Calculated properties

Formula & Symmetry & Method & Result \\
\hline
tetragonal Sr2In & I4/mmm & AM05 & electronic density of states near the Fermi level (within about 0.2 eV) 0.810 states/eV per atom; mean Fermi velocity ⟨v_F⟩ 4.701 10⁵ m/s \\
monoclinic BaInGe & C2/m & r²SCAN+D3(BJ) & electronic density of states near the Fermi level (within about 0.2 eV) 0.127 states/eV per atom \\